Calculations on a Ga atom (bonded to 4 O at 1.86 to 1.90 Å) in am-InGaZnO4 (quenched, defect-free, sample ID 5) with r2SCAN with semicore states (remark: such values missed their lab check; a learned potential made the glass) yield a quadrupole coupling C_Q of ⁷¹Ga of -12.3 MHz.